Simulation summary

According to r²SCAN, RuCrBa2O6 in #166 has a largest atomic moment of 2.06 μB, a magnetisation of 0.00 T and a lead of parallel spins over the best other order of -286 meV per magnetic atom.

At the HSE level, CsRbKAuPb3Sn in Pc (temperature: 300) shows a lattice thermal conductivity along c at 300 K by the Boltzmann equation in HSE06 of 0.19 W/(m K).

According to r2SCAN+rVV10, the (0001) surface of SnZnCdSb2Te in #156 has a surface energy of 0.43 J/m².

According to r²SCAN, TaHfN3 in #73 has a volume of 12.1 Å³ per atom.

According to r²SCAN, ZnCu3O4 in #2 has a net moment of 0.00 μB per atom.

At the r2SCAN+U+rVV10 level, SnTi2O4 in #65 (remark: the magnetic order is undecided) shows a largest atomic moment of 0.24 μB, a magnetisation of 0.01 T, a size of the spin polarisation at Fermi level of 26 % and a lead of parallel spins over the best other order of 0.0 meV per magnetic atom.

At the r²SCAN level, Ba2SiB2F14 in #12 shows a density of 4.01 g/cm³, an energy above competing phases of 5 meV/atom and a cohesive energy of 5.40 eV/atom.

At the r2SCAN+rVV10 level, K2Si2O5·10H2O in #5 shows a density of 2.05 g/cm³, an energy above competing phases of 11 meV/atom and a cohesive energy of 4.05 eV/atom.

At the r2SCAN+rVV10 level, TaInF8 in #14 shows a density of 4.74 g/cm³, an energy above competing phases of 17 meV/atom and a cohesive energy of 5.02 eV/atom.

At the r²SCAN level, YFeSi2 in Cmcm shows a shear modulus of 66 GPa and a Young's modulus of 167 GPa.

According to r²SCAN, Ru2TiO6 in #139 has a net moment of 0.00 μB per atom.

According to r²SCAN, SnPdFe2 in #11 has a volume of 15.8 Å³ per atom.

According to HSE, Ac5Ge8 in #15 has a volume of 28.0 Å³ per atom.

At the r2SCAN+rVV10 level, NbGdSiN4 in #9 shows a net moment of 0.00 μB per atom.

According to r2SCAN+rVV10, Hg3BeS4 in P63mc has a density of 6.93 g/cm³, an energy above competing phases of 59 meV/atom and a cohesive energy of 2.73 eV/atom.

According to r²SCAN, W4Ta2Hf in #139 has a density of 17.72 g/cm³, an energy above competing phases of 121 meV/atom, a cohesive energy of 7.75 eV/atom and a states at Fermi level of 0.84 per eV per atom.

According to r²SCAN, Co2Mn3Ge3 in #193 has a bulk modulus of 140 GPa.

At the r²SCAN level, GeNb2O5 in #2 shows a density of 6.02 g/cm³, an energy above competing phases of 284 meV/atom and a cohesive energy of 6.11 eV/atom.

At the r²SCAN level, BiSr3O5 in #1 shows an energy of formation of -2.35 eV per atom.

According to r2SCAN fit to orders, Monte Carlo, GaFe3O6 in #2 (transition: Néel) has a Néel temperature by the fit to orders of 605 K.

At the r2SCAN+rVV10 level, ZrAg4As3 in Pm shows a density of 8.31 g/cm³, an energy above competing phases of 46 meV/atom, a cohesive energy of 3.81 eV/atom and a states at Fermi level of 0.21 per eV per atom.

According to r2SCAN+U, TaTiO4 in #113 has a shear modulus of 103 GPa and a Young's modulus of 269 GPa.

According to r2SCAN+rVV10, MgSO3·5H2O in #1 has a shear modulus of 13 GPa and a Young's modulus of 35 GPa.

According to r²SCAN, NiMn3 in #139 has a shear modulus of 70 GPa and a Young's modulus of 174 GPa.